compound, case, method, remark, "Ea(vacancy hop) − Ea(Nb self-hop), from barrier difference minus vacancy binding [eV]"
Ti_Nb substitutional defect in amorphous Ni₆₀Nb₄₀, site-averaged, PBEsol on r2SCAN geometries, the same calculation in r2SCAN missed its lab check; a learned potential made the glass; only 2 sites gave a value; sites were chosen for an easy hop of the host's atom, -0.27